Simulation summary

Calculations on a surface Mg atom (bonded to 4 O, and to 2 F of the adsorbate; 0.2 Å above the adsorbate-free surface's top heavy atom) beside reacted CF2 (split into CO (with O from the slab, on Mg) and 2 × F (on Mg)) on bare MgO (100) substrate (areal coverage of 0.71 per square nanometer) with r2SCAN ΔSCF on r2SCAN+rVV10 geometries (remark: its lab check passed, but had no case like this; other products may be lower) yield a magnesium 2p3/2 core-electron binding energy shift (ΔCEBE) from the same level in the substrate of 0.47 eV, an initial-state contribution to the Mg 2p3/2 core-level shift relative to the substrate peak of 0.06 eV and a final-state (screening) contribution to the Mg 2p3/2 binding energy shift from the substrate line of 0.41 eV.

With r2SCAN+rVV10, we obtain for one Hf atom on free-standing monolayer 1T-SnS2 with two S vacancies, one in each face and as close as they can be (at the transition state for passing through) a vertical distance from the sheet midplane of 1.10 Å, a Bader charge on the Hf atom of 1.64 e, a Hf magnetic moment (Hirshfeld) of 0.00 Bohr magnetons, a total magnetic moment of 0 Bohr magnetons, a shortest Hf-S distance of 2.33 Å and a shortest Hf-Sn distance of 2.94 Å.

Calculations on the band of the symmetric N-H stretch of weakly hydrogen-bonded NH2 bonded to Si (the lower in wavenumber of 2 such; 4 modes per cell) at the reacting site before the step N-H* + HfCl4 → N-HfCl3* + HCl on NH2-terminated α-cristobalite SiO2(101) (4.9 NH2/nm²) (computational cell 1.6 nm² in area) with r2SCAN+rVV10 (remark: such values missed their lab check in r2SCAN+rVV10; one of several forms of this termination) yield an intensity-weighted centroid of the harmonic frequencies of 3421 cm⁻¹ and a harmonic frequency with H replaced by D of 2484 cm⁻¹.

With LDA on r2SCAN+rVV10 geometries, we obtain for a free-standing (100) film of 6 cation layers cut from non-polar orthorhombic (Pbcn) ZrO2 (indexed on a 5.0 × 5.6 × 5.2 Å cell, with 1 H2O taken up on each face per 29 Å² cell) (remark: the same calculation in r2SCAN+rVV10 missed its lab check; the Pbcn crystal isn't quite a minimum) a surface formation energy (mean of both faces, relative to the crystal and free H2O at 0 K) of 0.76 J/m^2 and a [E(slab + n H2O) − E(bare slab) − n E(H2O)]/n of -2.550 eV.